DFT results

Crystal & System & Functional & Remark & Result \\
\hline
the gas-phase reaction Mo(OiPr)5 → MoH(OiPr)4 + Me2CO & - & transition-state theory on ωB97M(2)//PBE0-D3(BJ) & not checked against measurements; the saddle lies below the separated products & log10 k∞ (s⁻¹) at 200 °C -4.6; log10 k∞ (s⁻¹) at 300 °C -1.5; log10 k∞ (s⁻¹) at 400 °C 0.7 \\
EtOH adsorbed on amorphous Al2O3 with 7.2 F per nm² & coverage 0.90 per nm², intact & RPBE-D3//r2SCAN+rVV10 & not checked against measurements; one small patch, and a learned potential made the glass; the surface is metastable, as it has a lower form & E$_{ad}$ (negative values indicate attraction to the surface) -1.49 eV \\
gas-phase EI fragmentation of (InI$_3$)2 giving [InI$_3$]⁺ + InI$_3$ + 2e⁻ & - & B2GP-PLYP-D3(BJ)//ωB97X-D3(BJ) & not checked against measurements & E$_{th}$ (thermochemical, 0 K) 10.40 eV \\
OCHNCH(O)CO* dissociation to OCHNCHCO* + O* at the (111) surface of copper & - & optB88-vdW//rev-vdW-DF2 & the same calculation in rev-vdW-DF2 missed its lab check & activation energy (E$_a$) relative to the adsorbed reactant state 0.87 eV \\
N in place of one Ti atom 3.1 Å below the Si/Ti-terminated TiSi(210) surface & axes b < c < a, N relaxes off the site & rev-vdW-DF2 & - & perpendicular height of nitrogen measured from the outermost atoms of the clean surface -2.09 Å; off-centre displacement of the nitrogen atom 1.72 Å; nearest-neighbor N–Si distance 1.82 Å; nearest-neighbor N–Ti distance 1.94 Å; QTAIM charge of N -1.68 e; maximum host-atom displacement 0.45 Å \\
hexagonal La$_2$O$_3$(0001) hydroxylated to 10.0 OH groups/nm² & surface O atom (bonded to 2 La, and to Hf of the adsorbate; 0.2 Å below the adsorbate-free surface's top heavy atom; one of 2 alike) beside the adsorbed product of the step O-H* + O-Hf(NEtMe)3* → (O)2Hf(NEtMe)2* + HNEtMe (earlier: Hf(NEtMe)4 binds at O-H and loses NEtMe as HNEtMe), surface coverage 0.83 nm⁻² & r2SCAN on r2SCAN+rVV10 geometries & one of several forms of this termination; the surface is metastable, as it has a lower form; the product may have lower forms; a little less sure, as it converged slowly & net Bader charge of the core-ionized oxygen atom, core-hole charge included -0.80 e \\
OH-terminated amorphous SiO$_2$ (4.1 OH nm⁻²) & reaction OH* + BuPO3H2 → O2P(OH)Bu* + H2O (BuPO3H2 = butylphosphonic acid), simulation cell cross-section 1.45 nm² & ωB97M-V//r2SCAN+rVV10 & r2SCAN+rVV10 missed its lab check on barriers; one patch of a glass that a learned potential made; the slab has a lower form & ΔE‡ (from the adsorbed state) 0.96 eV; transition-state energy referenced to the reactants at infinite separation -0.61 eV \\
amorphous InGaZnO4 of low density (4.75 g/cm³) & 9 O atoms (those within 4 Å of the defect) at interstitial H (charge -1; as H on metal; nearest metals Ga at 1.7 Å, Zn at 1.8 Å, Ga at 3.1 Å, In at 3.4 Å and In at 3.5 Å) & r2SCAN meta-GGA & not checked against measurements; a learned potential made the glass; usually not the lowest form at this charge; without the cell's charged background, about 0.2 eV higher per unit of positive charge & mean initial-state O 1s core-level shift (CLS) in binding energy vs. the same atoms without the defect -0.42 eV \\
reaction ZnH(CF$_3$)(g) + e⁻ → ZnH⁺(g) + CF$_3$⁻(g) + e⁻ & - & PBE0-D3(BJ)//ωB97X-D3(BJ) & not checked against measurements & E$_{th}$ (thermochemical, 0 K) 9.39 eV \\
clean (110) surface of tungsten & reaction HfCp2Cl2 → Hf(C5H5)2Cl* + Cl* (HfCp2Cl2 = dichlorobis(cyclopentadienyl)hafnium) at a full inhibitor layer of bis(dimethylamino)dimethylsilane (bound by SiMe2(NMe2)2 → SiC4H12N* + C2H6N*; 1.3 per nm²), simulation cell cross-section 1.48 nm² & rev-vdW-DF2//r2SCAN+rVV10 & not checked against measurements; its electronic state is in doubt; the inhibitors move aside, over an unknown barrier & transition-state energy referenced to the reactants at infinite separation 1.09 eV; ΔE‡ (from the adsorbed state) 1.42 eV \\
a free-standing (111) film of 5 cation layers cut from polar orthorhombic (Pca21) HfO2 & polar axis c, with 5 H2O taken up on each face per 45 Å² cell & r2SCAN+rVV10 & not checked against measurements & separation of cation layers 1 and 2 (layer 1 at the face with positive polarization charge) 2.968 Å; separation of cation layers 2 and 3 (layer 1 at the face with positive polarization charge) 2.963 Å; separation of cation layers 3 and 4 (layer 1 at the face with positive polarization charge) 2.959 Å; separation of cation layers 4 and 5 (layer 1 at the face with positive polarization charge) 2.953 Å \\
adsorbed Si(CH$_3$)$_3$(OC(CH$_3$)(CHC(CH$_3$)(O))) species on the (0001) facet of Ru & - & rev-vdW-DF2 & this method missed its lab check on binding energies & Gibbs adsorption energy within the harmonic approximation at 200 °C and 10 Pa -0.95 eV; Gibbs adsorption energy within the harmonic approximation at 300 °C and 10 Pa -0.61 eV; Gibbs adsorption energy within the harmonic approximation at 400 °C and 10 Pa -0.27 eV \\